1. plasma-free ALD of Rh metal on Rh(111) with the Rh(I) precursor CpRh(CO)2 and H2, doses: 10 Pa for 2 s then 100 Pa for 10 s, with 5 s purges: a mean-field microkinetic model on rev-vdW-DF2 (worse than guessing on published processes) (remark: this model missed its lab check; the model has no sink for the precursor's carbon, so any that stays limits growth; no sign that the precursor is stable; the precursor may go on decomposing, so the real window may end far lower; the film may be impure; the window has gaps) highest temperature of the ALD window (scanned from 50 to 400 °C) 400 °C
2. thermal ALD of Mo on Mo(110) from Mo(CH2CHCHCH2)3, then O3, then H2, doses: 10 Pa for 2 s then 100 Pa for 10 s then 100 Pa for 10 s, with 5 s purges: a mean-field microkinetic model on r²SCAN+rVV10//rev-vdW-DF2 (worse than guessing on published processes) (remark: this model missed its lab check; depends on steps whose barriers are unknown; the precursor already loosens a ligand as it lands; the model has no sink for the precursor's carbon, so any that stays limits growth; no sign that the precursor is stable; saturation is unsure, as dense layers rebuild the surface; the window has gaps) highest temperature of the ALD window (scanned from 50 to 400 °C) 400 °C
3. thermal ALD of Ir on Ir(111) from Ir(EtCp)(CO)2, then H2O, doses: 10 Pa for 2 s then 100 Pa for 10 s, with 5 s purges: a mean-field microkinetic model on r²SCAN+rVV10//rev-vdW-DF2 (worse than guessing on published processes) (remark: this model missed its lab check; the precursor already loosens a ligand as it lands; the model has no sink for the precursor's carbon, so any that stays limits growth; no sign that the precursor is stable; near this end, may be a numerical spike) highest temperature of the ALD window (scanned from 50 to 400 °C) 400 °C
4. three-step thermal ALD of Ru on the Ru(0001) surface with sequential [RuCl2(CO)3]2, NH3 and H2 exposures, doses: 10 Pa for 2 s then 100 Pa for 10 s then 100 Pa for 10 s, with 5 s purges: a mean-field microkinetic model on optB88-vdW//rev-vdW-DF2 (worse than guessing on published processes) (remark: this model missed its lab check; the model has no sink for the precursor's carbon, so any that stays limits growth; no sign that the precursor is stable) highest temperature of the ALD window (scanned from 50 to 400 °C) 325 °C